Simulation summary

* RbNaCuAs (space group Ama2): DFT (LDA) (remark: doubtful: it includes the strain energy of another functional's geometry) formation energy from the elements -0.26 eV per atom
* Mn$_{2}$Cr$_{3}$AlS$_{8}$ (space group R-3m): DFT-r2SCAN cell parameter a 7.148 Å, lattice parameter c 17.46 Å
* MnFe$_{2}$PtNi$_{2}$ (space group Pm): PET-OMat-S (machine-learned potential) bulk modulus B$_{0}$ 154 GPa
* CaCr$_{2}$HfO$_{6}$ (space group R3), neutral Cr-site vacancy (site 2 of 2), 40-atom simulation cell: HISS (remark: doubtful) calculated maximum gap around the Fermi energy 3.646 eV